Computed values

r2SCAN predicts that the molybdenum cobalt boride Mo₂CoB₂ (Immm) has a lowest zone-center optical phonon frequency (negative if imaginary) of 220.6 cm^-1.
r2SCAN gives Ga₃AlP₂As₂ (Pmm2) (pressure: 1 GPa) a lowest zone-center optical phonon frequency (negative if imaginary) of 74.06 cm^-1, an average high-frequency dielectric constant of 9.531 and a long-wavelength index of refraction (isotropic average) of 3.087.
rev-vdW-DF2 gives the potassium indium selenide KInSe₂ (P3̄m1) a lowest zone-center optical phonon frequency (negative if imaginary) of 89.47 cm^-1.
BEEF-vdW gives vanadium monoselenide (P6̄m2) a lowest zone-center optical phonon frequency (negative if imaginary) of 284.0 cm^-1.
SevenNet-0 (machine-learned potential) predicts that Sr2LuSbO6 (C2/m) has a lowest zone-center optical phonon frequency (negative if imaginary) of 66.39 cm^-1.
HSE06 gives the Ni-Al compound NiAl₄ (R3̄m) (in the AgAl₄ lattice) a lowest zone-center optical phonon frequency (negative if imaginary) of 65.80 cm^-1.
PBEsol predicts that ordered Ba₀.₅Ca₀.₅F (R3̄m) has a lowest zone-center optical phonon frequency (negative if imaginary) of 106.0 cm^-1.
HSE06 gives the Mg-Hf-Co-Ga compound MgHfCoGa (F4̄3m) (in the MgHfRhGa lattice) a lowest zone-center optical phonon frequency (negative if imaginary) of 150.8 cm^-1.
HSE06+D3(BJ) predicts that Bi₂S₂Se (R3̄m) has a lowest zone-center optical phonon frequency (negative if imaginary) of 46.00 cm^-1.
r2SCAN predicts that the gold aluminum gallium oxide Au₃AlGa₂O₆ (C2/m) has a lowest zone-center optical phonon frequency (negative if imaginary) of 103.2 cm^-1.
PET-MAD-S 1.6 (machine-learned potential) gives GaInAsSb (P3m1) (under biaxial strain of -0.75% in the (112̄0) plane) a lowest zone-center optical phonon frequency (negative if imaginary) of 25.84 cm^-1.
r2SCAN predicts that the Zr-Ru-Pd compound Zr₄RuPd (P4/mmm) has a lowest zone-center optical phonon frequency (negative if imaginary) of 72.30 cm^-1.
HISS+SOC predicts that the Li-Pt compound Li₅Pt (P6̄2m) has a lowest zone-center optical phonon frequency (negative if imaginary) of 128.3 cm^-1.
PBEsol predicts that TiCoAl5 (P4/mmm) has a lowest zone-center optical phonon frequency (negative if imaginary) of 194.2 cm^-1.
PBEsol predicts that the barium zirconium arsenide BaZrAs₂ (P6₃/mmc) has a lowest zone-center optical phonon frequency (negative if imaginary) of 61.49 cm^-1.
SevenNet-0 (machine-learned potential) gives Nb2C (P-3m1) a lowest zone-center optical phonon frequency (negative if imaginary) of 166.6 cm^-1.
SevenNet-0 (machine-learned potential) predicts that CuAlSn2O6 (R3) (at 4 GPa) has a lowest zone-center optical phonon frequency (negative if imaginary) of 91.13 cm^-1.
HSE06 gives MgMn₂Se₂Te (Imm2) (in the MgZn₂Se₂Te lattice) a lowest zone-center optical phonon frequency (negative if imaginary) of 44.64 cm^-1.
SevenNet-0 (machine-learned potential) predicts that the barium gallium oxide Ba₃Ga₂O₆ (I4/mmm) (in the Sr₃Ga₂O₆ lattice) has a lowest zone-center optical phonon frequency (negative if imaginary) of 62.78 cm^-1.
r2SCAN predicts that the magnesium silver aluminum selenide Mg₂AgAlSe₄ (I4̄2m) (under biaxial strain of +2.4% in the (001) plane) has a lowest zone-center optical phonon frequency (negative if imaginary) of 48.37 cm^-1, an average high-frequency dielectric constant of 5.059, a long-wavelength index of refraction (isotropic average) of 2.249 and a birefringence (n_e − n_o) of -0.079.
r2SCAN predicts that CdZn5S4Se2 (P3m1) (at 0.5 GPa) has a lowest zone-center optical phonon frequency (negative if imaginary) of 31.00 cm^-1, an average high-frequency dielectric constant of 5.763 and a long-wavelength index of refraction (isotropic average) of 2.401.
r2SCAN gives chalcopyrite Ga₀.₅Al₀.₅N (under biaxial strain of -0.75% in the (001) plane) a lowest zone-center optical phonon frequency (negative if imaginary) of 217.6 cm^-1, an isotropic average of the lattice thermal conductivity tensor at room temperature of 102.8 W/(m·K), a phonon thermal conductivity κ_ph in the plane normal to c at room temperature of 100.3 W/(m·K), a c-axis lattice thermal conductivity at room temperature of 107.9 W/(m·K) and an orientation-averaged phonon thermal conductivity at room temperature for isotopically pure material of 108.6 W/(m·K).
PBEsol predicts that the Ba-Mg-Tl compound BaMgTl₃ (I4̄m2) has a lowest zone-center optical phonon frequency (negative if imaginary) of 14.49 cm^-1.
r2SCAN predicts that the hafnium tantalum niobium carbide HfTaNbC₃ (Imm2) (-1% [100] uniaxial strain) has a lowest zone-center optical phonon frequency (negative if imaginary) of 133.1 cm^-1.
r2SCAN gives ZnSbAs (P3m1) (in the HgSbAs lattice) a lowest zone-center optical phonon frequency (negative if imaginary) of 27.30 cm^-1.
r2SCAN predicts that LiBiTi2O6 (P4mm) has a lowest zone-center optical phonon frequency (negative if imaginary) of 64.76 cm^-1, an average high-frequency dielectric constant of 4.773, a long-wavelength index of refraction (isotropic average) of 2.185 and a birefringence (n_e − n_o) of -0.033.
MACE-MPA-0 (machine-learned potential) gives the In-Au-Ni-Sn compound InAuNiSn (P3m1) a lowest zone-center optical phonon frequency (negative if imaginary) of 82.58 cm^-1.
PBEsol predicts that Sr₃Ti₂GeO₉ (P3̄m1) has a lowest zone-center optical phonon frequency (negative if imaginary) of 111.2 cm^-1, an average high-frequency dielectric constant of 5.537, an isotropic average of the lattice thermal conductivity tensor at room temperature of 6.273 W/(m·K), a phonon thermal conductivity κ_ph in the plane normal to c at room temperature of 6.373 W/(m·K), a c-axis lattice thermal conductivity at room temperature of 6.072 W/(m·K) and an orientation-averaged phonon thermal conductivity at room temperature for isotopically pure material of 6.293 W/(m·K).
HSE06 gives YAlCO (P6₃mc) a lowest zone-center optical phonon frequency (negative if imaginary) of 106.9 cm^-1.
PBEsol predicts that Be2Sn2PAs3 (C2) (+1.5% biaxial strain in the (001) plane) has a lowest zone-center optical phonon frequency (negative if imaginary) of 81.04 cm^-1.
PET-MAD-S 1.6 (machine-learned potential) gives In₂AlGaP₂Sb₂ (Cm) a lowest zone-center optical phonon frequency (negative if imaginary) of 44.75 cm^-1.
PET-MAD-S 1.6 (machine-learned potential) gives TaS (R-3m) a lowest zone-center optical phonon frequency (negative if imaginary) of -55.27 cm^-1.